Calculated properties

r2SCAN molecular dynamics gives the recoil ejection of Hf from the surface of monoclinic HfO$_2$(-111), initially bare, with O replaced by S at 6.9 per nm² (kick along the outward normal to the Hf atom, which has 5 Hf-S bonds to the surface and lies 1.21 Å below the highest atom, 1.31 nm² cell at 0 K, one trajectory after a recoil of 16.09 eV, the departing fragment being the kicked atoms with any ligands that hung on them, less any that have broken away) a force opposing the fragment's departure at 13.99 fs of 4.16 eV/Å, a force opposing the fragment's departure at 25.63 fs of 2.89 eV/Å, a force opposing the fragment's departure at 40.42 fs of 2.56 eV/Å, a force opposing the fragment's departure at 53.45 fs of 3.21 eV/Å, a force opposing the fragment's departure at 70.38 fs of 4.38 eV/Å and a force opposing the fragment's departure at 88.38 fs of 3.36 eV/Å.